1. Ca3SnPb2Se6 (C2/m): PET-MAD-S 1.6 (machine-learned potential) G_H 29.61 GPa, E_Hill 74.43 GPa, highest zone-center phonon frequency of the computed cell 176.2 1/cm, mixing energy relative to CaPbSe2 and CaSnSe2 in the P4/mmm structure 1.400 meV per atom, Poisson's ratio (Hill) 0.257, speed of sound (longitudinal, polycrystalline) 4.005 km s⁻¹